Calculated properties

We ran DFT-r2SCAN on monoclinic Li4(SO4)S in C2 and found that its formation energy per atom is -1.82 eV per atom.

We ran VASP (PBEsol) on GaP with 30% GaAs, doped with 10^19.6 cm⁻³ Be, grown at 900 °C with anion share 0.75 and 10^−1 bar of hydrogen, annealed at 550 °C and found that its log10 hole carrier concentration (cm-3) is 19.60, its acceptor energy level is 0.0335 eV, its log₁₀ of the concentration of compensating charges in cm⁻³ is 15.72 and its supersaturation (μ − μ_sat) is -0.332 eV.

We ran DFT-PBE on rhombohedral Ba7Al10 in R-3m and found that its net magnetic moment μ is 0.00 μ_B/atom.

When orthorhombic NaErMgCl6 in Fdd2 is calculated with r2SCAN+rVV10 (remark: 4f moments left out), the net magnetic moment μ is 0.00 μ_B/atom.